Relaxed structures from a DFT study of P on Si's site next to Sn on Si's site in SiO2 (P3221)

They can include metastable forms and reference structures, such as a clean host or a free molecule. Learned potentials proposed many of the starting structures, and made any amorphous part.

A periodic cell (O96PSi46Sn, charge +1), relaxed in HSE06:
144
Lattice="-12.4556 4.3147 0 -2.4911 -12.9442 0 7.4733 4.3147 10.9336" pbc="T T T"
Sn -13.558 -6.353 0.036
Si -8.588 -6.387 0.038
Si -11.146 -2.109 0.014
Si -6.179 -2.051 0.002
Si -1.197 -2.047 0.019
O -2.223 -6.167 0.616
O -4.707 -10.401 0.675
O -7.135 -6.108 0.676
O -11.86 -5.88 0.721
O -9.734 -1.824 0.727
O -4.745 -1.826 0.699
O -12.228 2.55 0.709
O -7.244 2.534 0.696
O -4.696 -6.87 1.108
O -12.217 -2.593 1.121
O -7.234 -2.524 1.123
O -2.261 -2.501 1.146
O -9.738 1.797 1.106
O -4.731 1.873 1.121
O -9.544 -6.88 1.248
O -2.299 -11.222 1.392
Si -6.124 -6.596 1.833
Si -1.192 -6.618 1.792
Si -8.648 -2.256 1.839
Si -3.7 -2.279 1.841
Si -11.161 2.058 1.814
Si -6.17 2.089 1.812
Si -3.782 -10.871 1.915
Si -10.977 -6.552 1.905
O -1.715 -7.998 2.45
O -11.697 -7.892 2.447
O -6.617 -7.963 2.526
O -4.163 -3.656 2.544
O 0.796 -3.626 2.502
O -6.627 0.708 2.503
O -9.11 -3.616 2.566
O -1.878 0.735 2.562
O -1.071 -5.45 2.896
O -8.505 -1.085 2.942
O 1.433 -1.099 2.928
O -6.059 3.238 2.937
O -3.676 -9.687 3.003
O -5.999 -5.454 2.962
O -3.634 -1.144 2.986
O -10.868 -5.496 3.112
Si -7.585 -8.627 3.64
Si -2.64 -8.621 3.63
Si -0.138 -4.336 3.609
Si -7.552 0.019 3.627
Si -10.099 4.346 3.603
Si -9.979 -4.305 3.732
Si -5.099 -4.324 3.679
Si -2.718 -0.03 3.696
O -8.507 -7.493 4.318
O -3.497 -7.439 4.288
O -1.074 -3.238 4.324
O -8.48 1.126 4.342
O 1.426 1.117 4.334
O -10.945 -3.219 4.419
O -6.049 -3.214 4.369
O -3.657 1.027 4.464
O -1.701 -9.317 4.738
O 0.802 -5.027 4.725
O -6.606 -0.668 4.742
O -1.698 -0.712 4.737
O -9.135 3.66 4.7
O -4.2 -4.989 4.841
O -9.005 -4.939 4.849
O -4.199 3.593 4.777
Si -1.182 -2.068 5.431
Si -8.668 2.304 5.421
Si -8.622 -6.375 5.475
Si -3.671 -6.371 5.479
Si 1.298 -6.351 5.487
Si -6.142 -2.031 5.461
Si -3.727 2.242 5.517
Si 1.277 2.266 5.455
O 0.252 -1.786 6.11
O -7.202 -6.2 6.2
O -2.264 -6.096 6.206
O -4.728 -1.806 6.196
O -9.757 -1.703 6.238
O -2.306 2.487 6.222
O 2.695 2.533 6.17
O -7.263 2.621 6.158
O -4.721 -6.981 6.543
O 2.735 -2.49 6.546
O -7.252 6.109 6.539
O 0.231 -6.823 6.592
O -2.216 -2.522 6.58
O -7.235 -2.403 6.603
O 0.203 1.794 6.562
O -4.804 1.824 6.659
Si 1.303 -2.227 7.246
Si -6.127 -6.714 7.276
Si -1.189 -6.567 7.31
Si -3.64 -2.302 7.285
Si -8.659 -2.196 7.29
Si -1.202 2.035 7.312
Si 3.796 2.092 7.26
Si -6.23 2.162 7.283
O -4.085 -3.715 7.924
O -6.831 0.752 7.935
O -1.669 -7.936 8.007
O 0.82 -3.584 7.97
O -1.66 0.659 8.024
O 3.329 0.747 8.016
O -4.174 4.889 7.992
O 3.356 -7.818 8.086
O 3.969 3.285 8.332
O -5.935 -5.574 8.39
O -1.033 -5.41 8.422
O 3.934 -5.29 8.439
O -3.524 -1.175 8.446
O 1.449 -1.065 8.357
O -1.048 3.198 8.422
O -6.125 3.205 8.49
Si -5.051 -4.398 9.018
Si 2.381 -8.596 9.124
Si -0.091 -4.296 9.099
Si -2.585 -0.051 9.141
Si 2.36 0.04 9.089
P -7.674 0.137 9.051
Si -0.121 4.317 9.119
Si -5.113 4.287 9.157
O -6.095 -3.274 9.531
O 3.85 -3.14 9.679
O 1.422 -7.523 9.839
O -1.027 -3.219 9.841
O -3.541 1.055 9.824
O 1.409 1.121 9.8
O -6.021 5.418 9.845
O -1.063 5.436 9.802
O -6.754 -0.382 10.137
O -4.177 -4.976 10.247
O 0.891 -4.977 10.185
O 3.286 -0.671 10.22
O 5.789 3.619 10.227
O -1.66 -0.725 10.279
O -4.191 3.567 10.259
O 0.809 3.638 10.251
Si 1.319 -6.339 10.928
Si 3.786 -2.01 10.925
Si -1.195 6.584 10.929

A periodic cell (O96PSi46Sn, net moment 1 μB), relaxed in HSE06:
144
Lattice="-12.4556 4.3147 0 -2.4911 -12.9442 0 7.4733 4.3147 10.9336" pbc="T T T"
Si -6.112 -10.659 0.02
Si -8.588 -6.398 0.031
Si -11.174 -2.101 0.007
Si -6.179 -2.047 0.016
Si -1.224 -2.046 0.021
Si -8.676 2.287 0
Sn -13.776 -6.105 0.108
O -2.22 -6.162 0.627
O -11.883 -5.933 0.606
O -4.676 -10.464 0.724
O -7.136 -6.101 0.675
O -9.774 -1.762 0.73
O -4.764 -1.809 0.745
O -12.227 2.489 0.659
O -7.239 2.541 0.686
O -4.695 -6.889 1.079
O -12.225 -2.605 1.127
O -7.27 -2.489 1.113
O -9.729 1.821 1.134
O -4.727 1.881 1.119
O -9.554 -6.892 1.226
O -2.269 -2.453 1.185
O -2.302 -11.484 1.52
Si -6.116 -6.609 1.811
Si -1.195 -6.611 1.803
Si -11.03 -6.54 1.805
Si -8.683 -2.21 1.831
Si -11.173 2.074 1.8
Si -6.167 2.099 1.802
Si -3.715 -2.284 1.874
Si -3.745 -10.971 1.969
O -11.722 -7.872 2.407
O -6.617 -7.977 2.496
O -1.746 -7.953 2.504
O -4.156 -3.696 2.52
O -9.134 -3.577 2.547
O 0.811 -3.608 2.519
O -6.624 0.717 2.496
O -1.999 0.721 2.639
O -1.06 -5.427 2.888
O 1.351 -1.058 2.888
O -8.531 -1.039 2.934
O -6.063 3.245 2.932
O -3.64 -9.733 3.021
O -10.899 -5.478 3.025
O -5.986 -5.483 2.956
O -3.689 -1.203 3.069
Si -10.176 4.404 3.525
Si -7.572 -8.629 3.625
Si -0.128 -4.324 3.613
Si -7.555 0.043 3.625
Si -2.666 -8.624 3.658
Si -10.014 -4.312 3.678
Si -5.092 -4.346 3.666
Si -2.789 -0.068 3.773
O -8.463 -7.492 4.332
O -3.563 -7.482 4.35
O -6.037 -3.22 4.334
O -1.079 -3.242 4.329
O 1.375 1.169 4.3
O -10.973 -3.23 4.39
O -8.445 1.173 4.352
O -3.738 0.967 4.556
O -9.227 3.705 4.621
O 0.805 -5.028 4.726
O -6.617 -0.682 4.719
O -4.16 3.579 4.732
O -1.699 -9.269 4.777
O -9.035 -4.951 4.792
O -4.198 -5 4.837
O -1.75 -0.739 4.806
Si -6.143 -2.044 5.435
Si 1.265 2.289 5.448
Si -8.678 2.407 5.361
Si -8.623 -6.356 5.463
Si -3.7 -6.377 5.515
Si 1.297 -6.367 5.469
Si -1.22 -2.106 5.466
Si -3.76 2.241 5.533
O -7.263 2.895 5.999
O 0.213 -1.819 6.143
O -7.222 -6.135 6.216
O -2.279 -6.1 6.22
O -4.734 -1.808 6.174
O -9.757 -1.732 6.215
O -2.34 2.469 6.246
O 2.689 2.524 6.162
O 2.747 -2.39 6.511
O -7.255 6.13 6.527
O -4.757 -6.917 6.609
O 0.22 -6.843 6.565
O -2.258 -2.609 6.587
O -7.242 -2.446 6.556
O 0.192 1.813 6.555
O -4.883 1.915 6.653
Si 1.32 -2.207 7.241
Si -6.339 2.311 7.165
Si -6.172 -6.633 7.331
Si -1.18 -6.557 7.307
Si -3.675 -2.308 7.297
Si -8.645 -2.2 7.274
Si -1.206 2.045 7.318
Si 3.794 2.105 7.255
O -7.204 0.972 7.58
O -1.666 -7.908 8.031
O -4.179 -3.671 7.974
O 0.91 -3.577 7.99
O 3.336 0.764 8.025
O -4.239 4.954 8.017
O 3.354 -7.817 8.075
O -1.619 0.673 8.05
O 1.434 -1.032 8.341
O 3.96 3.304 8.319
O -0.966 -5.392 8.4
O 3.97 -5.285 8.383
O -3.49 -1.136 8.39
O -1.051 3.226 8.408
O -6.012 -5.504 8.451
O -6.21 3.252 8.452
P -7.594 0.198 8.849
Si 2.382 -8.585 9.117
Si -5.142 -4.31 9.117
Si -0.023 -4.294 9.103
Si -2.574 -0.047 9.14
Si 2.379 0.03 9.091
Si -0.122 4.329 9.126
Si -5.184 4.302 9.151
O -6.336 -0.208 9.53
O -6.131 -3.219 9.699
O 3.933 -3.246 9.725
O 1.428 -7.514 9.841
O -0.976 -3.222 9.83
O -3.504 1.075 9.825
O 1.449 1.097 9.849
O -1.069 5.421 9.836
O -6.116 5.4 9.862
O -4.179 -4.98 10.239
O 0.944 -4.977 10.203
O 3.316 -0.74 10.166
O -4.267 3.55 10.237
O 0.827 3.626 10.227
O 5.771 3.615 10.22
O -1.65 -0.735 10.268
Si 3.815 -2.072 10.897

A periodic cell (O96PSi46Sn, charge +1), relaxed in DD-r2SCAN (41.7% exact exchange):
144
Lattice="-12.2604 4.2471 0 -2.4521 -12.7414 0 7.3562 4.2471 10.7833" pbc="T T T"
Si -8.446 -6.262 0.03
Sn -13.33 -6.221 0.028
Si -10.967 -2.053 0.01
Si -1.165 -1.987 0.012
O -4.594 -10.234 0.638
O -2.158 -6.061 0.577
O -6.986 -6.009 0.627
O -4.625 -1.782 0.648
O -7.087 2.514 0.641
O -11.635 -5.782 0.695
O -9.542 -1.795 0.677
O -11.988 2.51 0.656
O -4.588 -6.767 1.118
O -11.993 -2.548 1.137
O -7.074 -2.475 1.14
O -9.537 1.775 1.127
O -4.618 1.847 1.145
O -2.181 -2.458 1.157
O -9.355 -6.771 1.254
O -2.224 -11.033 1.393
Si -6.023 -6.511 1.802
Si -1.171 -6.529 1.766
Si -3.629 -2.259 1.807
Si -8.502 -2.24 1.809
Si -10.972 2.011 1.787
Si -6.07 2.044 1.782
Si -3.71 -10.725 1.886
Si -10.791 -6.463 1.882
O -1.717 -7.906 2.382
O -11.528 -7.794 2.383
O 0.764 -3.6 2.435
O -6.562 0.666 2.423
O -6.544 -7.872 2.455
O -8.982 -3.603 2.49
O -4.119 -3.635 2.461
O -1.856 0.674 2.482
O -5.932 -5.399 2.947
O -1.084 -5.393 2.888
O -8.403 -1.105 2.936
O 1.383 -1.105 2.915
O -5.999 3.156 2.931
O -3.645 -9.576 2.998
O -3.6 -1.163 2.975
O -10.719 -5.438 3.102
Si -9.97 4.29 3.549
Si -7.503 -8.482 3.588
Si -2.632 -8.483 3.579
Si -5.043 -4.252 3.617
Si -0.169 -4.257 3.558
Si -7.469 0.024 3.572
Si -2.703 -0.023 3.639
Si -9.848 -4.23 3.677
O -8.411 -7.328 4.219
O -3.481 -7.287 4.192
O -1.094 -3.135 4.22
O -8.385 1.149 4.243
O 1.373 1.147 4.239
O -10.798 -3.115 4.307
O -5.973 -3.121 4.265
O -3.629 1.07 4.342
O -1.699 -9.121 4.709
O 0.751 -4.895 4.703
O -1.707 -0.65 4.72
O -6.524 -0.609 4.703
O -4.165 3.592 4.749
O -9.02 3.65 4.669
O -4.149 -4.869 4.793
O -8.89 -4.813 4.819
Si -8.525 2.297 5.343
Si -8.476 -6.246 5.397
Si -3.598 -6.243 5.396
Si 1.289 -6.219 5.408
Si -6.033 -1.971 5.376
Si -1.159 -2.007 5.356
Si -3.662 2.237 5.431
Si 1.268 2.262 5.381
O 0.288 -1.755 5.985
O 2.7 2.505 6.046
O -7.103 2.585 6.026
O -7.036 -6.102 6.059
O -2.172 -5.994 6.066
O -4.608 -1.768 6.069
O -9.557 -1.658 6.108
O -2.228 2.455 6.089
O -4.592 -6.853 6.495
O 0.28 -6.719 6.539
O -2.138 -2.486 6.527
O -7.078 -2.365 6.536
O 2.736 -2.441 6.496
O 0.244 1.773 6.511
O -7.088 6.021 6.494
O -4.687 1.791 6.592
Si 1.289 -2.21 7.144
Si -6.019 -6.624 7.17
Si -1.156 -6.484 7.201
Si -3.575 -2.287 7.182
Si -8.509 -2.175 7.182
Si -1.177 1.988 7.207
Si 3.746 2.04 7.162
Si -6.121 2.113 7.173
O -1.671 -7.848 7.85
O -4.052 -3.696 7.772
O 0.785 -3.568 7.82
O -6.751 0.716 7.786
O -4.128 4.778 7.842
O 3.271 -7.731 7.926
O -1.666 0.615 7.873
O 3.247 0.69 7.857
O -5.889 -5.513 8.306
O -1.043 -5.363 8.338
O 1.386 -1.084 8.278
O -1.068 3.118 8.339
O 3.874 3.189 8.268
O 3.857 -5.238 8.351
O -3.499 -1.196 8.364
O -6.054 3.126 8.392
Si -5.012 -4.324 8.887
P -7.575 0.14 8.918
Si 2.315 -8.456 8.997
Si -0.119 -4.226 8.97
Si -2.575 -0.049 9.012
Si 2.291 0.04 8.959
Si -5.059 4.226 9.022
Si -0.15 4.256 8.986
O -6.021 -3.177 9.368
O 3.769 -3.061 9.518
O 1.365 1.149 9.628
O -1.072 5.396 9.627
O 1.374 -7.357 9.668
O -1.043 -3.125 9.663
O -3.521 1.071 9.654
O -5.953 5.378 9.663
O -6.657 -0.337 10.008
O -4.146 -4.854 10.129
O 0.851 -4.85 10.084
O 3.209 -0.625 10.105
O -4.149 3.552 10.146
O 0.773 3.628 10.135
O 5.683 3.615 10.12
O -1.652 -0.668 10.165
Si 1.307 -6.211 10.782
Si 3.733 -1.96 10.771
Si 1.287 2.261 10.78
Si -1.167 6.512 10.772

A periodic cell (O96PSi46Sn, net moment 1 μB), relaxed in DD-r2SCAN (41.7% exact exchange):
144
Lattice="-12.2604 4.2471 0 -2.4521 -12.7414 0 7.3562 4.2471 10.7833" pbc="T T T"
Si -5.998 -10.476 0.021
Si -8.44 -6.274 0.016
Si -10.978 -2.045 0
Si -6.056 -1.985 0.013
Si -1.176 -1.99 0.014
Sn -13.559 -5.963 0.094
O -2.136 -6.066 0.592
O -6.983 -6.003 0.624
O -11.684 -5.836 0.578
O -11.973 2.443 0.605
O -7.076 2.526 0.626
O -4.558 -10.319 0.695
O -4.626 -1.765 0.689
O -9.563 -1.734 0.675
O -4.576 -6.802 1.069
O -11.982 -2.559 1.142
O -7.092 -2.442 1.138
O -4.613 1.842 1.133
O -9.376 -6.778 1.214
O -2.172 -2.416 1.196
O -9.516 1.794 1.153
O -2.205 -11.319 1.49
Si -10.852 -6.453 1.77
Si -6.001 -6.533 1.766
Si -1.154 -6.524 1.783
Si -3.628 -2.265 1.837
Si -8.523 -2.198 1.801
Si -10.971 2.021 1.772
Si -6.062 2.051 1.765
Si -3.648 -10.845 1.932
O -11.548 -7.781 2.338
O -6.534 -7.892 2.409
O -1.723 -7.86 2.449
O -4.095 -3.676 2.431
O 0.796 -3.591 2.45
O -6.559 0.673 2.406
O -8.997 -3.569 2.464
O -1.932 0.631 2.556
O -5.895 -5.44 2.929
O -1.058 -5.371 2.885
O -8.423 -1.065 2.932
O 1.316 -1.076 2.878
O -5.987 3.156 2.922
O -3.575 -9.639 3.006
O -10.754 -5.418 3.001
O -3.642 -1.222 3.051
Si -10.037 4.343 3.469
Si -7.478 -8.484 3.562
Si -2.639 -8.496 3.609
Si -5.017 -4.284 3.595
Si -9.882 -4.238 3.615
Si -0.144 -4.246 3.564
Si -7.46 0.043 3.566
Si -2.757 -0.067 3.711
O -8.359 -7.324 4.214
O -5.946 -3.141 4.221
O -1.083 -3.134 4.22
O 1.333 1.194 4.207
O -3.539 -7.347 4.256
O -10.82 -3.121 4.268
O -8.333 1.189 4.259
O -3.689 1.025 4.406
O -9.095 3.698 4.589
O 0.768 -4.895 4.71
O -6.513 -0.634 4.666
O -4.109 3.592 4.698
O -1.685 -9.082 4.753
O -4.128 -4.889 4.779
O -8.928 -4.83 4.76
O -1.763 -0.683 4.8
Si -6.015 -1.995 5.337
Si -8.523 2.401 5.284
Si -3.617 -6.259 5.428
Si -8.47 -6.232 5.376
Si 1.299 -6.239 5.387
Si -1.189 -2.049 5.392
Si -3.672 2.244 5.432
Si 1.272 2.278 5.377
O -7.096 2.859 5.881
O -4.598 -1.779 6.038
O 0.254 -1.782 6.021
O 2.713 2.493 6.032
O -7.049 -6.037 6.069
O -2.179 -6.011 6.078
O -9.543 -1.699 6.08
O -2.238 2.437 6.099
O 0.283 -6.745 6.509
O -2.169 -2.59 6.531
O -7.067 -2.419 6.475
O 2.753 -2.334 6.455
O 0.255 1.787 6.512
O -7.077 6.027 6.476
O -4.624 -6.788 6.558
O -4.746 1.886 6.573
Si -6.206 2.26 7.049
Si 1.315 -2.191 7.139
Si -6.059 -6.538 7.221
Si -1.135 -6.482 7.196
Si -3.599 -2.301 7.189
Si -8.476 -2.187 7.157
Si -1.167 1.996 7.208
Si 3.761 2.046 7.152
O -7.069 0.922 7.417
O -4.144 -3.655 7.821
O 0.886 -3.567 7.837
O -1.656 -7.83 7.872
O 3.291 -7.731 7.916
O -1.618 0.625 7.887
O 3.264 0.702 7.861
O -4.183 4.848 7.863
O 3.888 3.203 8.249
O -0.964 -5.352 8.315
O 3.929 -5.23 8.277
O -3.452 -1.163 8.303
O 1.384 -1.059 8.269
O -1.062 3.141 8.324
O -5.965 -5.436 8.36
O -6.119 3.165 8.351
P -7.456 0.195 8.696
Si 2.335 -8.448 8.988
Si -5.102 -4.231 8.984
Si -0.037 -4.231 8.973
Si -2.554 -0.046 9.004
Si 2.325 0.026 8.963
Si -5.116 4.239 9.014
Si -0.142 4.265 8.993
O -6.203 -0.18 9.376
O 3.892 -3.163 9.543
O -6.06 -3.108 9.52
O -0.978 -3.135 9.65
O -3.468 1.094 9.649
O 1.395 -7.354 9.664
O 1.419 1.123 9.677
O -6.036 5.357 9.68
O -1.068 5.385 9.655
O -4.154 -4.858 10.126
O 0.919 -4.859 10.098
O -1.63 -0.678 10.146
O 3.26 -0.698 10.051
O -4.209 3.537 10.124
O 0.795 3.614 10.118
O 5.681 3.608 10.116
Si 3.784 -2.029 10.735
Si -1.169 6.532 10.774

A periodic cell (O96PSi46Sn, net moment 1 μB), relaxed in r2SCAN:
144
Lattice="-12.2978 4.2601 0 -2.4596 -12.7802 0 7.3787 4.2601 10.8319" pbc="T T T"
Si -6.017 -10.493 0.018
Si -8.46 -6.281 0.018
Si -6.072 -1.975 0.01
Si -1.174 -1.987 0.017
Sn -13.587 -5.99 0.109
O -2.121 -6.069 0.573
O -6.976 -6.016 0.6
O -11.671 -5.857 0.554
O -11.987 2.46 0.594
O -7.075 2.546 0.602
O -4.55 -10.331 0.672
O -4.612 -1.759 0.661
O -9.563 -1.728 0.657
O -4.565 -6.826 1.107
O -11.993 -2.572 1.162
O -7.084 -2.46 1.167
O -2.156 -2.443 1.222
O -9.52 1.786 1.173
O -4.605 1.838 1.16
O -9.369 -6.804 1.252
O -2.208 -11.408 1.503
Si -6.019 -6.561 1.778
Si -1.153 -6.554 1.787
Si -10.871 -6.484 1.785
Si -3.638 -2.287 1.839
Si -8.541 -2.218 1.811
Si -10.995 2.012 1.783
Si -6.08 2.048 1.77
Si -3.664 -10.898 1.929
O -11.577 -7.834 2.334
O -6.561 -7.944 2.403
O -1.732 -7.918 2.426
O -4.124 -3.718 2.412
O -11.499 0.624 2.439
O -6.59 0.648 2.392
O -9.028 -3.613 2.451
O -1.971 0.602 2.522
O -1.082 -5.411 2.923
O 1.314 -1.105 2.921
O -3.601 -9.697 3.033
O -5.951 -5.471 2.969
O -10.813 -5.449 3.041
O -8.47 -1.092 2.972
O -6.032 3.148 2.954
O -3.681 -1.254 3.083
Si -10.069 4.352 3.493
Si -7.516 -8.512 3.58
Si -2.656 -8.53 3.616
Si -9.922 -4.251 3.634
Si -5.049 -4.299 3.609
Si -0.154 -4.262 3.582
Si -7.496 0.042 3.583
Si -2.786 -0.071 3.718
O -3.569 -7.358 4.241
O -8.411 -7.334 4.217
O -5.986 -3.136 4.224
O -1.105 -3.125 4.214
O 1.319 1.21 4.21
O -10.864 -3.106 4.271
O -8.388 1.207 4.255
O -3.729 1.04 4.4
O -9.116 3.741 4.644
O -6.532 -0.605 4.708
O -4.127 3.627 4.742
O -1.689 -9.085 4.788
O -4.142 -4.883 4.811
O 0.766 -4.879 4.761
O -8.959 -4.82 4.803
O -1.769 -0.655 4.827
Si -8.542 2.413 5.315
Si -3.619 -6.275 5.441
Si -8.487 -6.242 5.403
Si 1.315 -6.242 5.42
Si -6.026 -1.989 5.363
Si -1.184 -2.038 5.409
Si 1.288 2.295 5.4
Si -3.676 2.255 5.456
O -7.087 2.857 5.896
O -4.584 -1.772 6.048
O 0.282 -1.762 6.019
O 2.755 2.517 6.034
O -7.037 -6.045 6.067
O -2.156 -6.026 6.071
O -9.544 -1.678 6.104
O -2.213 2.447 6.095
O -7.061 -2.432 6.53
O 2.783 -2.35 6.51
O -7.066 6.038 6.537
O -4.607 -6.827 6.598
O 0.315 -6.776 6.567
O -2.144 -2.598 6.577
O 0.291 1.787 6.567
O -4.726 1.872 6.633
Si -6.21 2.246 7.088
Si -6.065 -6.571 7.246
Si -1.134 -6.515 7.225
Si -3.599 -2.317 7.22
Si -8.49 -2.198 7.202
Si 1.318 -2.203 7.171
Si -1.161 1.99 7.238
Si 3.78 2.043 7.186
O -7.082 0.886 7.436
O -4.146 -3.699 7.829
O 0.868 -3.602 7.844
O -1.666 -7.886 7.879
O 3.299 -7.783 7.934
O -1.622 0.595 7.896
O 3.266 0.674 7.87
O -4.199 4.835 7.869
O 1.364 -1.082 8.335
O 3.875 3.193 8.316
O -5.993 -5.474 8.413
O -1.002 -5.386 8.373
O 3.936 -5.266 8.364
O -3.483 -1.185 8.366
O -1.091 3.132 8.383
O -6.154 3.154 8.41
P -7.493 0.21 8.759
Si 2.33 -8.474 9.034
Si -5.124 -4.242 9.014
Si -0.063 -4.242 9.01
Si -2.568 -0.046 9.045
Si 2.313 0.033 9.003
Si -0.159 4.28 9.031
Si -5.139 4.254 9.051
O -6.102 -3.095 9.511
O -6.233 -0.106 9.493
O 3.847 -3.131 9.558
O 1.375 -7.355 9.684
O -1.018 -3.126 9.672
O -3.493 1.12 9.664
O 1.39 1.157 9.686
O -6.072 5.395 9.698
O -1.097 5.427 9.665
O 3.256 -0.651 10.135
O -4.176 -4.838 10.195
O 0.907 -4.842 10.161
O -1.632 -0.647 10.216
O -4.219 3.582 10.191
O 5.691 3.648 10.193
O 0.786 3.663 10.191
Si 3.792 -2.009 10.791
Si -3.624 2.222 10.828
Si -1.17 6.566 10.817
